Computed values

At the DFT-PBEsol level, orthorhombic ordered Mg0.5Hg0.5S (Pmc21) shows a Debye temperature from elastic constants of 210.3 K.
According to DFT-PBEsol, tetragonal magnesium zinc selenide (MgZn2Se3) (P-4m2) has a Debye temperature from elastic constants of 257.7 K.
According to DFT-PBEsol, Mg4BiAsN6 (Cm) has a Debye temperature from elastic constants of 486.6 K.
At the HSE12s level, tetragonal ZrIr2Zn intermetallic (P4/mmm) shows a Debye temperature from elastic constants of 328.9 K.
According to DFT-PBEsol, Sr4GeSn (R-3m) has a Debye temperature from elastic constants of 201.7 K.
According to DFT (LDA), CsRb2Br3 (P-3m1) has a Debye temperature from elastic constants of 137.6 K.
At the DFT-PBEsol level, Mo2Ru (I4/mmm) shows a Debye temperature from elastic constants of 353.7 K.
According to SevenNet-l3i5 (machine-learned potential), monoclinic Al2Si2O7 (C2/m) has a Debye temperature from elastic constants of 691.6 K.
At the DFT (LDA) level, trigonal AlInBSb3 (P3m1) shows a Debye temperature from elastic constants of 262.7 K.
At the DFT-PBEsol level, monoclinic V4Ir intermetallic (C2/m) shows a Debye temperature from elastic constants of 452.3 K.
According to DFT-PBEsol, trigonal ordered KSe0.75S0.25 (P3m1) has a Debye temperature from elastic constants of 192.0 K.
At the DFT-PBEsol level, RuIr3 (Pmmm) shows a Debye temperature from elastic constants of 483.6 K.
According to DFT-r2SCAN, orthorhombic Cd2MgS2Se (Imm2) has a Debye temperature from elastic constants of 230.4 K.
According to DFT-PBEsol, tetragonal TiTaWPt intermetallic (P4mm) has a Debye temperature from elastic constants of 280.1 K.
According to DFT-PBEsol, tetragonal rubidium magnesium antimonide (RbMg4Sb3) (P4/mmm) has a Debye temperature from elastic constants of 189.7 K.
According to HSE12s, monoclinic ordered Si0.5Ge0.125Sn0.375 (P2) has a Debye temperature from elastic constants of 365.3 K.
According to DFT-PBEsol, BaIn2Se4 (I422) has a Debye temperature from elastic constants of 184.8 K.
At the DFT (LDA) level, rhombohedral CaGeTe2 (R-3m) shows a Debye temperature from elastic constants of 267.4 K.
According to DFT-PBEsol, orthorhombic Hf2CdZnMg2O8 (Imm2) has a Debye temperature from elastic constants of 422.1 K.
According to DFT-PBEsol, rhombohedral palladium indium oxide (PdInO2) (R-3m) has a Debye temperature from elastic constants of 335.4 K.
According to PET-OMat-S (machine-learned potential), GdTmIn (P63/mmc) has a Debye temperature from elastic constants of 189.7 K.
At the DFT-PBEsol level, orthorhombic cesium copper cadmium sulfide (CsCuCdS2) (Cmme) shows a Debye temperature from elastic constants of 158.8 K.
According to PET-OMAD-S (machine-learned potential), In3Al3As5Sb (Cm) has a Debye temperature from elastic constants of 267.0 K.
At the DFT-PBEsol level, tetragonal NbWAl intermetallic (I4mm) shows a Debye temperature from elastic constants of 391.7 K.
According to DFT-PBEsol, Pd5Mg (Cmmm) has a Debye temperature from elastic constants of 325.2 K.
According to DFT-PBEsol, Zr2VCN (C2) has a Debye temperature from elastic constants of 601.5 K.
According to DFT-PBEsol, trigonal ZrGeC2 (P3m1) has a Debye temperature from elastic constants of 433.2 K.
At the DFT-PBEsol level, Cs2ScBiTe4 (P2/m) shows a Debye temperature from elastic constants of 168.6 K.
According to DFT-PBEsol, monoclinic LaBa2SbO6 (C2/m) has a Debye temperature from elastic constants of 330.1 K.
At the DFT-PBEsol level, triclinic WRu2 intermetallic (P-1) shows a Debye temperature from elastic constants of 386.9 K.
According to DFT-PBEsol, Ba2Cd3AuGe4 (C222) has a Debye temperature from elastic constants of 230.3 K.
At the DFT-r2SCAN level, orthorhombic iron ditelluride (at 1.5 GPa) shows a Debye temperature from elastic constants of 378.7 K.